Computed values

At the scalar-relativistic MP2 level, the H–Fe pair (neutral atoms, isolated) (pair energy minus the sum of the isolated-atom energies, lowest state found) (remark: not checked against measurements; less sure, as one determinant describes the pair poorly) shows an interaction potential at an internuclear distance of 1.1 Å of 0.596 eV, an interaction potential at an internuclear distance of 1.2 Å of -0.617 eV and an interaction potential at an internuclear distance of 1.3 Å of -1.320 eV. According to scalar-relativistic PBE0, the Al–Sn pair (neutral atoms, isolated) (pair energy minus the sum of the isolated-atom energies, lowest state found) (remark: not checked against measurements) has an interaction potential at an internuclear distance of 0.2 Å of 11472.3 eV, an interaction potential at an internuclear distance of 0.25 Å of 7065.2 eV, an interaction potential at an internuclear distance of 0.3 Å of 4695.2 eV, an interaction potential at an internuclear distance of 0.35 Å of 3272.7 eV, an interaction potential at an internuclear distance of 0.45 Å of 1664.2 eV and an interaction potential at an internuclear distance of 0.5 Å of 1226.6 eV. According to scalar-relativistic r²SCAN, an isolated pair of neutral K and Cd atoms (lowest electronic state found, relative to the separate atoms) (remark: not checked against measurements) has an interaction potential at an internuclear distance of 0.6 Å of 953.4 eV, an interaction potential at an internuclear distance of 0.7 Å of 558.3 eV, an interaction potential at an internuclear distance of 0.8 Å of 334.4 eV, an interaction potential at an internuclear distance of 0.9 Å of 209.7 eV, an interaction potential at an internuclear distance of 1 Å of 137.3 eV and an interaction potential at an internuclear distance of 1.1 Å of 92.56 eV. At the scalar-relativistic Hartree-Fock level, the Ti–As pair (neutral atoms, isolated) (pair energy minus the sum of the isolated-atom energies, lowest state found) (remark: not checked against measurements) shows an interaction potential at an internuclear distance of 1.2 Å of 49.56 eV, an interaction potential at an internuclear distance of 1.3 Å of 32.78 eV, an interaction potential at an internuclear distance of 1.4 Å of 21.96 eV, an interaction potential at an internuclear distance of 1.5 Å of 14.86 eV, an interaction potential at an internuclear distance of 1.6 Å of 10.10 eV and an interaction potential at an internuclear distance of 1.8 Å of 4.678 eV. According to scalar-relativistic r²SCAN, an isolated pair of neutral He and Cs atoms (lowest electronic state found, relative to the separate atoms) (remark: not checked against measurements) has an interaction potential at an internuclear distance of 1.4 Å of 9.515 eV, an interaction potential at an internuclear distance of 1.5 Å of 7.006 eV, an interaction potential at an internuclear distance of 1.6 Å of 5.133 eV, an interaction potential at an internuclear distance of 1.8 Å of 2.714 eV, an interaction potential at an internuclear distance of 2 Å of 1.419 eV and an interaction potential at an internuclear distance of 2.2 Å of 0.747 eV. At the scalar-relativistic MP2 level, an isolated neutral B–B atom pair (pair energy minus the sum of the isolated-atom energies, lowest state found) (remark: not checked against measurements) shows an interaction potential at an internuclear distance of 0.25 Å of 444.7 eV, an interaction potential at an internuclear distance of 0.3 Å of 297.6 eV, an interaction potential at an internuclear distance of 0.35 Å of 206.4 eV, an interaction potential at an internuclear distance of 0.4 Å of 148.0 eV, an interaction potential at an internuclear distance of 0.45 Å of 109.7 eV and an interaction potential at an internuclear distance of 0.5 Å of 83.71 eV. At the scalar-relativistic r²SCAN level, the H–Rh pair (neutral atoms, isolated) (pair energy minus the sum of the isolated-atom energies, lowest state found) (remark: not checked against measurements) shows an interaction potential at an internuclear distance of 0.25 Å of 591.9 eV, an interaction potential at an internuclear distance of 0.3 Å of 407.1 eV, an interaction potential at an internuclear distance of 0.35 Å of 286.9 eV, an interaction potential at an internuclear distance of 0.4 Å of 204.4 eV, an interaction potential at an internuclear distance of 0.45 Å of 146.8 eV and an interaction potential at an internuclear distance of 0.5 Å of 106.2 eV. According to scalar-relativistic ωB97M-V, an isolated pair of neutral S and Tl atoms (lowest electronic state found, relative to the separate atoms) (remark: not checked against measurements) has an interaction potential at an internuclear distance of 0.3 Å of 7620.7 eV, an interaction potential at an internuclear distance of 0.35 Å of 5144.5 eV, an interaction potential at an internuclear distance of 0.4 Å of 3583.6 eV, an interaction potential at an internuclear distance of 0.45 Å of 2550.5 eV, an interaction potential at an internuclear distance of 0.5 Å of 1857.0 eV and an interaction potential at an internuclear distance of 0.6 Å of 1051.4 eV. At the scalar-relativistic r²SCAN level, an isolated pair of neutral As and Br atoms (lowest electronic state found, relative to the separate atoms) (remark: not checked against measurements) shows an interaction potential at an internuclear distance of 2 Å of -2.005 eV and an interaction potential at an internuclear distance of 2.2 Å of -2.868 eV. According to scalar-relativistic Hartree-Fock, the Li–W pair (neutral atoms, isolated) (pair energy minus the sum of the isolated-atom energies, lowest state found) (remark: not checked against measurements) has an interaction potential at an internuclear distance of 0.4 Å of 700.2 eV, an interaction potential at an internuclear distance of 0.45 Å of 503.8 eV, an interaction potential at an internuclear distance of 0.5 Å of 369.4 eV and an interaction potential at an internuclear distance of 0.6 Å of 209.9 eV. At the scalar-relativistic LDA level, the Ga–Ir pair (neutral atoms, isolated) (pair energy minus the sum of the isolated-atom energies, lowest state found) (remark: not checked against measurements; lacks spin-orbit coupling, which matters here) shows an interaction potential at an internuclear distance of 1 Å of 172.9 eV, an interaction potential at an internuclear distance of 1.1 Å of 106.8 eV, an interaction potential at an internuclear distance of 1.2 Å of 65.86 eV, an interaction potential at an internuclear distance of 1.3 Å of 40.03 eV, an interaction potential at an internuclear distance of 1.4 Å of 23.51 eV and an interaction potential at an internuclear distance of 1.5 Å of 12.89 eV. According to scalar-relativistic PBE0, an isolated pair of neutral O and Ar atoms (lowest electronic state found, relative to the separate atoms) (remark: not checked against measurements) has an interaction potential at an internuclear distance of 0.35 Å of 957.0 eV, an interaction potential at an internuclear distance of 0.4 Å of 693.0 eV, an interaction potential at an internuclear distance of 0.45 Å of 520.2 eV, an interaction potential at an internuclear distance of 0.5 Å of 399.9 eV, an interaction potential at an internuclear distance of 0.6 Å of 234.1 eV and an interaction potential at an internuclear distance of 0.7 Å of 131.6 eV. According to scalar-relativistic r²SCAN, the Mg–Bi pair (neutral atoms, isolated) (pair energy minus the sum of the isolated-atom energies, lowest state found) (remark: not checked against measurements; lacks spin-orbit coupling, which matters here) has an interaction potential at an internuclear distance of 1.6 Å of 13.26 eV, an interaction potential at an internuclear distance of 1.8 Å of 6.234 eV, an interaction potential at an internuclear distance of 2 Å of 2.596 eV, an interaction potential at an internuclear distance of 2.2 Å of 0.787 eV, an interaction potential at an internuclear distance of 2.4 Å of -0.004 eV and an interaction potential at an internuclear distance of 2.6 Å of -0.415 eV. According to scalar-relativistic r²SCAN, the W–Re pair (neutral atoms, isolated) (pair energy minus the sum of the isolated-atom energies, lowest state found) (remark: not checked against measurements) has an interaction potential at an internuclear distance of 0.45 Å of 7329.6 eV, an interaction potential at an internuclear distance of 0.5 Å of 5150.5 eV, an interaction potential at an internuclear distance of 0.6 Å of 2599.3 eV, an interaction potential at an internuclear distance of 0.7 Å of 1402.4 eV, an interaction potential at an internuclear distance of 0.8 Å of 791.1 eV and an interaction potential at an internuclear distance of 0.9 Å of 457.5 eV. According to scalar-relativistic Hartree-Fock, the B–Pb pair (neutral atoms, isolated) (pair energy minus the sum of the isolated-atom energies, lowest state found) (remark: not checked against measurements) has an interaction potential at an internuclear distance of 0.2 Å of 6523.0 eV, an interaction potential at an internuclear distance of 0.25 Å of 4062.1 eV, an interaction potential at an internuclear distance of 0.3 Å of 2683.3 eV, an interaction potential at an internuclear distance of 0.35 Å of 1828.1 eV, an interaction potential at an internuclear distance of 0.4 Å of 1286.0 eV and an interaction potential at an internuclear distance of 0.45 Å of 934.0 eV. At the scalar-relativistic ωB97M-V level, an isolated pair of neutral Zr and Cd atoms (lowest electronic state found, relative to the separate atoms) (remark: not checked against measurements) shows an interaction potential at an internuclear distance of 0.3 Å of 11272.8 eV, an interaction potential at an internuclear distance of 0.35 Å of 7743.3 eV, an interaction potential at an internuclear distance of 0.4 Å of 5373.0 eV, an interaction potential at an internuclear distance of 0.45 Å of 3802.0 eV, an interaction potential at an internuclear distance of 0.5 Å of 2783.4 eV and an interaction potential at an internuclear distance of 0.6 Å of 1600.1 eV.